First-principles data

ωB97M-V without VV10//ωB97X-D3(BJ) predicts that gaseous Nb(NtBu)Br3 (name: tribromo(tert-butylimido)niobium) (remark: not checked against measurements) has a mean static electronic polarizability of 24.8 Å³. ωB97M-V without VV10//ωB97X-D3(BJ) gives gaseous SiHBrI (name: bromoiodosilyl radical) (remark: not checked against measurements) a mean static electronic polarizability of 13.1 Å³. ωB97M-V without VV10//ωB97X-D3(BJ) predicts that gaseous RuCpMe(CO) (name: carbonyl(cyclopentadienyl)(methyl)ruthenium) (remark: not checked against measurements) has a mean static electronic polarizability of 17.4 Å³. ωB97M-V without VV10//ωB97X-D3(BJ) gives gaseous ScOF (name: fluorooxoscandium) (remark: not checked against measurements) a mean static electronic polarizability of 4.41 Å³. ωB97M-V without VV10//ωB97X-D3(BJ) gives gaseous Zr(SiH3)4 (name: tetrakis(silyl)zirconium) (remark: not checked against measurements) a mean static electronic polarizability of 28.3 Å³. ωB97M-V without VV10//ωB97X-D3(BJ) predicts that gaseous ScF3 (name: scandium trifluoride) (remark: not checked against measurements) has a mean static electronic polarizability of 4.15 Å³. ωB97M-V without VV10//ωB97X-D3(BJ) gives gaseous NI (name: nitrogen monoiodide) (remark: not checked against measurements) a mean static electronic polarizability of 6.22 Å³. ωB97M-V without VV10//ωB97X-D3(BJ) predicts that gaseous GeMe(NH2) (name: amido(methyl)germanium) (remark: not checked against measurements) has a mean static electronic polarizability of 8.73 Å³. ωB97M-V without VV10//ωB97X-D3(BJ) gives gaseous GaMeBr (name: bromo(methyl)gallium) (remark: not checked against measurements) a mean static electronic polarizability of 10.7 Å³. ωB97M-V without VV10//ωB97X-D3(BJ) predicts that gaseous Co(SiH3)(CO)2 (name: dicarbonyl(silyl)cobalt) (remark: not checked against measurements; a ground state's spin is unsure) has a mean static electronic polarizability of 14.3 Å³. ωB97M-V without VV10//ωB97X-D3(BJ) gives gaseous WI6 (name: tungsten hexaiodide) (remark: not checked against measurements) a mean static electronic polarizability of 44.1 Å³. ωB97M-V without VV10//ωB97X-D3(BJ) gives gaseous VBr4 (name: vanadium tetrabromide) (remark: not checked against measurements) a mean static electronic polarizability of 19.2 Å³.